Computed values

formula & system & theory & remark & result \\
\hline
gaseous FeCp & name: (cyclopentadienyl)iron & PBE0-D3(BJ)//ωB97X-D3(BJ) & not checked against measurements & E(neutral) − E(anion) at the anion's equilibrium geometry 0.66 eV \\
gaseous Rh(CO)(NO) & name: carbonyl(nitrosyl)rhodium & ωB97M-V//ωB97X-D3(BJ) & not checked against measurements; spin-contaminated & E(neutral) − E(anion) at the anion's equilibrium geometry 1.66 eV \\
gaseous LaBr & name: lanthanum monobromide & ωB97M-V//ωB97X-D3(BJ) & not checked against measurements; spin-contaminated & E(neutral) − E(anion) at the anion's equilibrium geometry 0.98 eV \\
gaseous IrOBr & name: bromooxoiridium & CCSD(T)//ωB97X-D3(BJ) & not checked against measurements; a ground state's spin is unsure; spin-contaminated & E(neutral) − E(anion) at the anion's equilibrium geometry 2.71 eV \\
gaseous CF3COF & name: trifluoroacetyl fluoride & PBE0-D3(BJ)//ωB97X-D3(BJ) & not checked against measurements & E(neutral) − E(anion) at the anion's equilibrium geometry 1.98 eV \\
gaseous GaMe2I & name: iododimethylgallium & ωB97M-V//ωB97X-D3(BJ) & not checked against measurements; probably a little low, as the bonds to iodine come out too short & E(neutral) − E(anion) at the anion's equilibrium geometry 1.64 eV \\
gaseous ZrCl(OH) & name: chloro(hydroxo)zirconium & ωB97M-V//ωB97X-D3(BJ) & not checked against measurements & E(neutral) − E(anion) at the anion's equilibrium geometry 1.14 eV \\
gaseous MnI3 & name: manganese triiodide & PBE0-D3(BJ)//ωB97X-D3(BJ) & not checked against measurements; includes a large, rough spin-orbit shift; probably a little low, as the bonds to iodine come out too short & E(neutral) − E(anion) at the anion's equilibrium geometry 4.40 eV \\
gaseous CHFClI & name: chlorofluoroiodomethane & CCSD(T)//ωB97X-D3(BJ) & not checked against measurements; not a one-electron transition, so may not be a spectrum's first strong band & vertical detachment energy of the anion (weakly bound fragments) 3.39 eV \\
gaseous Mo(EtCp)(NO) & name: (ethylcyclopentadienyl)(nitrosyl)molybdenum & r2SCAN-D4//ωB97X-D3(BJ) & not checked against measurements & E(neutral) − E(anion) at the anion's equilibrium geometry 1.57 eV \\
gaseous Zn(OH)(dmap) & name: (1-dimethylamino-2-propoxo)(hydroxo)zinc & PBE0-D3(BJ)//ωB97X-D3(BJ) & not checked against measurements; the ion is at best metastable & E(neutral) − E(anion) at the anion's equilibrium geometry 1.05 eV \\
gaseous RhClBr2 & name: dibromochlororhodium & r2SCAN-D4//ωB97X-D3(BJ) & not checked against measurements; a ground state's spin is unsure; not a one-electron transition, so may not be a spectrum's first strong band & E(neutral) − E(anion) at the anion's equilibrium geometry 4.04 eV \\
gaseous BCl2(OSiMe3) & name: dichloro(trimethylsiloxy)borane & ωB97M-V//ωB97X-D3(BJ) & not checked against measurements; the ion is at best metastable & E(neutral) − E(anion) at the anion's equilibrium geometry 1.41 eV \\
gaseous 4-NCC6H4NH2 & name: 4-aminobenzonitrile & B2GP-PLYP-D3(BJ)//ωB97X-D3(BJ) & not checked against measurements; more diffuse functions might bind the anion more; the ion is at best metastable & E(neutral) − E(anion) at the anion's equilibrium geometry 0.03 eV \\
gaseous BCl3(NMe3) & name: trichloro(trimethylamine)boron & PBE0-D3(BJ)//ωB97X-D3(BJ) & not checked against measurements; the ion is at best metastable & vertical detachment energy of the anion (weakly bound fragments) 1.96 eV \\
gaseous ZrCl(NH2)3 & name: triamidochlorozirconium & B2GP-PLYP-D3(BJ)//ωB97X-D3(BJ) & not checked against measurements; the ion is at best metastable & E(neutral) − E(anion) at the anion's equilibrium geometry 0.88 eV \\